Computed values

With r²SCAN, we obtain for LuCs3F6 [Fm-3m, no. 225] a formation energy of -3.52 eV/atom.